Computed values

According to r2SCAN+U, FeSiP3O11 (No. 167) has a per-axis rms displacement of Fe atoms from equilibrium at 298 K of 0.074 Å, a per-axis rms displacement of Si atoms from equilibrium at 298 K of 0.073 Å, a per-axis rms displacement of P atoms from equilibrium at 298 K of 0.073 Å and a per-axis rms displacement of O atoms from equilibrium at 298 K of 0.098 Å.